DFT results

compound & space group & method & energy above hull [meV/atom] & cohesive energy [eV/atom] & density [g/cm³] & formation energy with spin-orbit coupling [eV/atom] \\
\hline
UHg2Tl2I6 & C2/m & r2SCAN+rVV10 & 108 & 2.58 & 6.43 & -0.630 \\